Computed values

When the Ge(Al)–V(Al) pair in corundum (alumina) (charge -1, spin 1/2, about C1 symmetry, nucleus: Al with 6 O at 1.83 to 1.96 Å, 1.87 Å from the atom with the most spin) is calculated with PBEsol on HSE06 geometries, the e²qQ/h of ²⁷Al is -1.89 MHz and the integrated spin magnetization in the atom's Voronoi volume is -0.004 electrons.